First-principles data

BLYP run on RuCo2Ni3Al6 (space group P2/m), (1 0 0) slab, 6.0 Å thin film (remark: doubtful: it includes the strain energy of another functional's geometry) finished: surface energy = 1.4 J m⁻²
optPBE-vdW run on BaCu2Al (space group P63/mmc), (10-10) slab, 7.4 Å thin film (remark: doubtful: it includes the strain energy of another functional's geometry) finished: surface energy = 1.0 J m⁻²
vdW-DF2 run on Sc2Co2Zn (space group Immm), (1 0 0) slab, 5.9 Å thin film (remark: doubtful: it includes the strain energy of another functional's geometry) finished: surface energy = 1.6 J m⁻²
MACE-MPA-0 (machine-learned potential) run on UCuC2 (space group P4/nmm), (1 0 0) slab, 5.2 Å thin film finished: surface energy = 1.8 J m⁻²
MACE-MPA-0 (machine-learned potential) run on In6HgTe4 (space group P-1), (110) surface, 8.1 Å film finished: surface energy = 0.1 J m⁻²
HISS run on Ca3La2 (space group R-3m), (11-20) slab, 3.7 Å thin film (remark: doubtful: it includes the strain energy of another functional's geometry) finished: surface energy = 0.7 J m⁻²
HSE06 run on Y3Sc7 (space group C2/m), (1 1 0) slab, 9.0 Å thin film (remark: doubtful: it includes the strain energy of another functional's geometry) finished: surface energy = 1.1 J m⁻²
PBEsol run on TiTaW2 (space group F-43m), (1 1 0) slab, 11.2 Å thin film finished: surface energy = 2.8 J m⁻²
MACE-MPA-0 (machine-learned potential) run on Zr4NiCu (space group I422), (1 0 0) slab, 13.1 Å thin film finished: surface energy = 1.7 J m⁻²
SevenNet-0 (machine-learned potential) run on Au2GeSb (space group R-3m), (11-20) slab, 4.0 Å thin film finished: surface energy = 0.4 J m⁻²
r2SCAN-L run on ScCuOS (space group P4/nmm), (101) surface, 9.9 Å film (remark: doubtful: it includes the strain energy of another functional's geometry) finished: surface energy = 0.3 J m⁻²
HISS+SOC run on BaHfSe3 (space group Cmcm), (010) surface, 10.7 Å film (remark: doubtful: it includes the strain energy of another functional's geometry) finished: surface energy = 0.2 J m⁻²